Crystal & Symmetry & Case & Method & Calculated band gap [eV] \\
\hline
AlB$_{7}$N$_{8}$ & Cm & pressure: 1 GPa & HSE06@PBE & 3.43 \\
Ti$_{2}$NbMoAl$_{12}$ & Pmmm & (100) biaxial strain, ε = -1.5% & PBE & 0.00 \\
LaLuAl$_{2}$O$_{6}$ & I$\bar{4}$2m & ε_[001] = +2.4%, uniaxial & HSE06@PBE & 5.40 \\
Ga$_{2}$S$_{2}$Te & I4$_{1}$md & under biaxial strain of +2.4% in the (001) plane, other dimensions fixed & PBEsol & 2.04 \\